Calculated properties

At the HSE06 level, the francium thallium iron fluoride Fr2TlFeF6 (#225) shows a theoretical band gap of 4.10 eV.